First-principles data

amorphous In-Ga mixed oxide with a molar In-to-Ga ratio of 2:1, O atom (bonded to 3 In and 1 Ga; 3.55 Å from the defect) at interstitial H (charge +1; as a hydroxyl; nearest metals Ga at 2.4 Å, In at 2.7 Å, Ga at 2.8 Å, Ga at 3.0 Å and In at 3.2 Å); r²SCAN (remark: not checked against measurements; a learned potential made the glass; without the cell's charged background, about 0.2 eV higher per unit of positive charge; with the core hole its sign may differ); O 1s binding energy shift in the initial-state approximation, relative to the O mean in the pristine film 0.13 eV; defect-induced initial-state shift in the O 1s binding energy of the same atom 0.06 eV